Calculated properties

HSE06 run on interstitial O in amorphous In-Ga-O with an In/Ga atomic ratio of 2/1, peroxide dumbbell when relaxed at charge 0, O–Ga 1.96/2.23 Å at one end, O–Ga 1.96 Å and O–In 2.28 Å at the other (remark: a learned potential made the glass; not checked against measurements, and a related check on crystals missed; the RPA puts such levels lower in energy; one site in one model) finished: transition level (−2/0) below E_c = 0.74 eV
RPBE on rescaled rev-vdW-DF2 geometries run on IrSi(011) slab with one Br atom substituted at the Ir site 0.6 Å below its Si-terminated surface, b < a < c setting, Br relaxes off-site (remark: the same calculation in rev-vdW-DF2 missed its lab check on pure metals; metastable, as the impurity lies lower away from the site; reference state: a whole plane shifted sideways, so it may depend on the slab's size; reference state: metastable, as a structure with a displaced host atom lies lower) finished: energy change on moving the impurity to this site from an equivalent site 3.5 Å below the surface = -3.89 eV
r2SCAN+rVV10 run on MFM capacitor at 0 V (ferroelectric: Pca21 Hf₀.₅Zr₀.₅O₂ (111), both electrodes: Rh (111)), 6 cation planes thick, ordered alloy, fcc Rh strained to fit the film, abrupt single-domain model, polarization counted from cubic fluorite, polarized from bottom to top, with one O vacancy just above cation plane 5 from the bottom (by its place in the cubic fluorite), on a site that is fourfold in the bulk, one per 45 Å², neutral cell, planes counted from the interface that the polarization points away from (remark: not checked against measurements) finished: shift of the local bands in cation layer 1 caused by the defect, measured from the Fermi energy = -0.14 eV, shift of the local bands in cation layer 2 caused by the defect, measured from the Fermi energy = -0.29 eV, shift of the local bands in cation layer 3 caused by the defect, measured from the Fermi energy = -0.49 eV, shift of the local bands in cation layer 4 caused by the defect, measured from the Fermi energy = -0.72 eV, shift of the local bands in cation layer 5 caused by the defect, measured from the Fermi energy = -0.53 eV, shift of the local bands in cation layer 6 caused by the defect, measured from the Fermi energy = -0.19 eV
HSE06 run on alpha-quartz SiO2 in P3221, Ga on Si's site next to N on O's site, charge -1, spin 1/2, about C1 symmetry, nucleus: N with 1 Si at 1.69 Å and 1 Ga at 1.87 Å, part of the defect and with the most spin finished: smallest-magnitude principal value of the ¹⁴N hyperfine tensor = -16.6 MHz, intermediate-magnitude principal value of the ¹⁴N hyperfine tensor = -17.6 MHz, largest-magnitude principal component of the nitrogen-14 hyperfine interaction = 103 MHz, core-polarization correction to the ¹⁴N Fermi-contact hyperfine coupling = -39.5 MHz